DFT results

- H loss from adsorbed (CH3)3CNH2 to give CH3C(CH2)(CH3)NH2* and H* on Mo(110) after preadsorption of 2.3 C5H5 per nm², 1.75 nm² cell: r2SCAN+rVV10//rev-vdW-DF2 (remark: the same calculation in rev-vdW-DF2 missed its lab check on clean surfaces' barriers) E_a from the adsorbed reactant 0.75 eV
- CH3CH2OH* dissociation to CH3CHOH* + H* on CH3/Ru(0001) with 5.9 CH3 species/nm², 1.02 nm² cell: optB88-vdW//rev-vdW-DF2 (remark: the same calculation in rev-vdW-DF2 missed its lab check on clean surfaces' barriers) E_a from the adsorbed reactant 0.96 eV, E_a of the reverse step, with the products adsorbed apart as the reference 0.96 eV, TS energy vs. gas-phase reactant 0.27 eV